Simulation summary

ZnCdCa3As2S2 (R3m, no. 160) by r2SCAN, with the LDA for the positron → lifetime of delocalized positrons in the perfect lattice 209 ps
CsZr18Se4S12 (Cmmm) by r2SCAN, with the LDA for the positron → lifetime of delocalized positrons in the perfect lattice 304 ps
W3NiB3 (Cmcm) by r2SCAN, with the LDA for the positron → lifetime of delocalized positrons in the perfect lattice 90 ps
CeAg2LiF6 (Fm-3m, no. 225) by r2SCAN, with the LDA for the positron → lifetime of delocalized positrons in the perfect lattice 161 ps
K2Li2BaNiAs2S2 (Pmma) by r2SCAN, with the LDA for the positron → lifetime of delocalized positrons in the perfect lattice 224 ps
Rb2LiCeF6 (Fm-3m) by r2SCAN, with the LDA for the positron → lifetime of delocalized positrons in the perfect lattice 180 ps
Na3LiMo6Se8 (P-1) by r2SCAN, with the LDA for the positron → lifetime of delocalized positrons in the perfect lattice 222 ps
Hf2KN3 (I4/mmm, no. 139) by r2SCAN, with the LDA for the positron (remark: may be too short) → lifetime of delocalized positrons in the perfect lattice 161 ps
CeTl2LiF6 (Fm-3m, no. 225) by r2SCAN, with the LDA for the positron → lifetime of delocalized positrons in the perfect lattice 173 ps
GaBa3N3 (P63/m, no. 176) by two-component LDA → lifetime of delocalized positrons in the perfect lattice 207 ps
V4CaO9 (P4/n, no. 85) by r2SCAN, with the LDA for the positron → lifetime of delocalized positrons in the perfect lattice 186 ps
Ni8O7 (Fm-3m, no. 225) by r2SCAN, with the LDA for the positron → lifetime of delocalized positrons in the perfect lattice 107 ps
CoNbSi (Pnma, no. 62) by r2SCAN, with the LDA for the positron → lifetime of delocalized positrons in the perfect lattice 111 ps
WTi3C4 (P63/mmc, no. 194), vacancy: C1 by r2SCAN, with the LDA for the positron → lifetime of delocalized positrons in the perfect lattice 108 ps, share of the positron within 2 Å of the missing C1 49 %